With DD-RSH-CAM, we obtain for manganese at an interstitial site in Al₇BN₈ (#8) (an ordered alloy) a shortest Mn–N bond length, q = +3 of 1.98 angstrom, a shortest Mn–N bond length, q = +2 of 1.93 angstrom, a shortest Mn–N bond length, q = +1 of 1.94 angstrom, a shortest Mn–B bond length, q = -1 of 1.78 angstrom and a shortest Mn–B bond length, q = -3 of 1.88 angstrom.